Simulation summary

Si dangling bond back-bonded to two Si and one O near the SiO<sub>2</sub>/Si(001) interface, 1.2 Å into the Si from interface 1, total charge 0, reaction: Si-H + HF → Si-F + H2 / HSE06 (remark: one path at one site in one model; not checked against measurements) / transition-state energy E<sub>TS</sub> referenced to the isolated neutral passivated dangling bond and HF(g) 1.20 eV / product-state energy referenced to the isolated neutral passivated defect and gaseous HF -1.14 eV / total-energy change from separated reactants to separated products -1.15 eV